Computed values

[r2SCAN+U] cordylite (NaBaCe2(CO3)4F): saturation magnetization = 0.090 T
[r2SCAN meta-GGA] Zr4MnIr3 in I4/mmm: saturation magnetization = 0.25 T, electron spin polarisation at ε_F = -10 %